Computed values

an InN(10-10) slab (12.4 Å film) was studied in PW91 (remark: doubtful: it includes the strain energy of another functional's geometry), where its surface energy γ equals 1.24 J m⁻². Within DFT-LDA, a neutral yttrium vacancy defect in B1 YN (32-atom cell) (remark: doubtful) is found to have a net magnetic moment of the simulation cell (spin only) of 0.902 Bohr magnetons. Within DFT (PBE), a tetragonal Hf2Ta3C5(110) slab (space group I4/mmm) (6.8 Å film) is found to have a workfunction of 3.43 eV. monoclinic SnGe2STe2 (space group Cm) was studied in DFT (PBE), where its formation energy equals -0.19 eV atom⁻¹. A 2D sheet of hexagonal NbOSe (space group P63mc) (2 layers) was studied in LDA (VWN), where its calculated bandgap energy equals 0.00 eV. Within DFT (r2SCAN), Bi substituting for Si (site 2 of 3) in Sn3Si3N8 (space group Pm) (1 in 6) is found to have an a of 8.247 angstrom, a lattice parameter b of 3.226 angstrom, a cell parameter along the c axis of 8.516 angstrom, an average nearest-neighbor distance at the 4-coordinate dopant site of 2.194 angstrom and a relative change in volume per atom of 5.447 %. Pb2ZrNbO6 (space group Fm-3m) was studied in DFT (PBEsol), where its formation energy equals -2.28 eV atom⁻¹. Within HSE06@PBE, a rhombohedral ordered PbS0.5Se0.5(11-20) slab (space group R-3m) (8.6 Å film) is found to have an ionization potential (IP) of 5.15 eV. Neutral selenium on the tellurium site (site 1 of 2) in trigonal ordered HfSTe0.5Se0.5 (space group P3m1) (36-atom cell) was studied in PBE+D3(BJ) (remark: doubtful), where its density of states within about 0.4 eV of the Fermi energy equals 0.143 states/eV per atom. Within DFT-LDA, an orthorhombic TiGeSi(110) slab (space group Fdd2) (6.4 Å film) is found to have a workfunction of 4.48 eV. A substitutional selenium impurity at the carbon site in trigonal Hf2TiCN2 (space group P3m1) (1 in 4) was studied in DFT (r2SCAN) (remark: doubtful), where its substitutional energy equals 2.45 eV. A (001) film of Ta3GeSi5 (about 13 Å thick ({0001} on the underlying hexagonal axes)) was studied in DFT (r2SCAN), where its density of states within about 0.2 eV of the Fermi energy equals 0.594 states/eV per atom. Within revPBE, a trigonal NiTeSe(11-20) slab (space group P3m1) (7.4 Å film) is found to have a density of states within about 0.2 eV of the Fermi energy of 0.690 states/eV per atom. Within DFT (PBE), a substitutional germanium impurity at the bismuth site in C15 KBi2 (1 in 16) (remark: doubtful: the k-mesh, or the interpolation on it, may be too coarse) is found to have a density of states within about 0.4 eV of the Fermi energy of 0.299 states/eV per atom. A neutral oxygen vacancy defect (next to 1 Ge) in monoclinic ordered Sn0.5Ge0.25Si0.25O2 (space group C2) (24-atom cell, from the pure elements) was studied in LAK (remark: doubtful: it includes the strain energy of another functional's geometry), where its ΔE_f equals 3.99 eV. Within DFT (PBEsol), N substituting for C (next to 1 Si) in PbSiC2 (space group P3m1) (25% N) (remark: doubtful) is found to have a net magnetic moment of the simulation cell (spin only) of 0.187 Bohr magnetons and a maximum local spin moment of 0.049 Bohr magnetons. an orthorhombic ordered Ge0.5Si0.5O2(100) slab (space group Pmn21) (5.5 Å film) was studied in DFT (PBEsol), where its electron affinity (EA) equals 4.99 eV. Within PET-OMat-S (machine-learned potential), a substitutional mercury impurity at the gallium site in GaSb (1 in 16) is found to have a substitutional energy of 0.70 eV. Within WC, orthorhombic SrCaTiMnO6 (space group Pmmm) is found to have a maximum local spin moment of 2.539 Bohr magnetons. Within HSE06@PBE, a 2D sheet of monoclinic SnPtS2Se2 (space group Pm) (2 layers) is found to have a calculated bandgap energy of 1.52 eV. A 2D sheet of monoclinic BiSbTe3 (space group C2/m) (2 layers) was studied in DFT-LDA, where its ionization potential (IP) equals 5.08 eV. The (100) surface of Na2PdAs2 (space group Cmcm) (9.0 Å film) was studied in DFT (PBE), where its surface energy γ equals 0.38 J m⁻². an orthorhombic Ru2P(010) slab (space group Pnma) (7.7 Å film) was studied in DFT (PBE), where its density of states within about 0.2 eV of the Fermi energy equals 1.102 states/eV per atom. A substitutional cadmium impurity at the aluminum site in trigonal ordered Ga0.5Al0.5P0.5Sb0.5 (space group P3m1) (25% Cd) was studied in DFT-LDA, where its calculated occupied-unoccupied gap equals 0.000 eV.